First-principles data

| Compound | Space group | System | Functional | Remark | Result |
|---|---|---|---|---|---|
| fcc lanthanum | Fm-3m, cubic | r2SCAN-relaxed structure | PBEsol | the structure isn't fully relaxed; the lattice has imaginary phonons at 295 K in one or more functionals | ballistic conductance per area (across the (001) plane) 0.945 ×10¹⁵ S/m²; ballistic conductance per area (across the (110) plane) 0.925 ×10¹⁵ S/m²; ballistic conductance per area (across the (111) plane) 0.938 ×10¹⁵ S/m² |
| skutterudite BaPt<sub>4</sub>Ge<sub>12</sub> | - | r2SCAN-relaxed structure | HSE06 | - | ballistic conductance per area (across the (001) plane) 0.375 ×10¹⁵ S/m²; ballistic conductance per area (across the (110) plane) 0.378 ×10¹⁵ S/m²; ballistic conductance per area (across the (111) plane) 0.380 ×10¹⁵ S/m² |
| CaMgPb | Pnma, orthorhombic | r2SCAN-optimized geometry with lattice parameters b < a < c | PBEsol | its Fermi surface is small, so slight doping could change this greatly | ballistic conductance per area (across the (111) plane) 0.0482 ×10¹⁵ S/m² |
| Sr<sub>7</sub>Au<sub>3</sub> | P6<sub>3</sub>mc, hexagonal | r2SCAN-relaxed structure | r2SCAN + spin-orbit coupling | - | ballistic conductance per area (across the (0001) plane) 0.180 ×10¹⁵ S/m²; ballistic conductance per area (across the (10-10) plane) 0.165 ×10¹⁵ S/m²; ballistic conductance per area (across the (11-20) plane) 0.167 ×10¹⁵ S/m²; ballistic conductance per area (across the (10-11) plane) 0.173 ×10¹⁵ S/m² |
| NbNiP<sub>2</sub> | Pnma, orthorhombic | r2SCAN-optimized geometry with lattice parameters b < a < c | HSE06 | - | ballistic conductance per area (across the (001) plane) 0.245 ×10¹⁵ S/m²; ballistic conductance per area (across the (100) plane) 0.301 ×10¹⁵ S/m²; ballistic conductance per area (across the (010) plane) 0.266 ×10¹⁵ S/m²; ballistic conductance per area (across the (110) plane) 0.287 ×10¹⁵ S/m²; ballistic conductance per area (across the (101) plane) 0.305 ×10¹⁵ S/m²; ballistic conductance per area (across the (011) plane) 0.265 ×10¹⁵ S/m² |
| bcc tantalum | - | - | RPBE | not checked against measurements | ballistic conductance per area (across the (001) plane) 1.74 ×10¹⁵ S/m²; ballistic conductance per area (across the (110) plane) 1.69 ×10¹⁵ S/m²; ballistic conductance per area (across the (111) plane) 1.69 ×10¹⁵ S/m²; ballistic conductance per area (mean over all planes) 1.71 ×10¹⁵ S/m² |
| rubidium hexabromoantimonate(IV) | Fm-3m, cubic | r2SCAN-relaxed structure | r2SCAN | without dispersion, so weakly bound layers or chains may lie too far apart | ballistic conductance per area (across the (001) plane) 0.102 ×10¹⁵ S/m²; ballistic conductance per area (across the (110) plane) 0.117 ×10¹⁵ S/m²; ballistic conductance per area (across the (111) plane) 0.123 ×10¹⁵ S/m² |
| K<sub>3</sub>Hg<sub>11</sub> | Immm, orthorhombic | r2SCAN-relaxed structure, a < b < c | HSE06 | - | ballistic conductance per area (across the (111) plane) 0.275 ×10¹⁵ S/m² |